Compound & System & Functional & Remark & q (E_VBM ≤ EF ≤ E_CBM, Si0.75Ge0.25) [e] \\
\hline
O vacancy near the interface of SiO2 on Si-strained Si0.75Ge0.25(110) & 0.9 Å into the amorphous SiO2 from interface 2, at a site bonded to 2 Si & TASK & one site in one model; shallow levels aren't counted & 0.00 \\
a Si dangling bond (backed by two Ge and one Si) with added O near the interface of HfO2/SiO2 on Si0.75Ge0.25(001) strained to Si & 0.6 Å into the Si0.75Ge0.25 from interface 4, the lower (001) face of Si0.75Ge0.25 against SiO2 & HISS & one site in one model; shallow levels aren't counted; a lower structure may be missing; the passivant also bonds to other atoms & -1 \\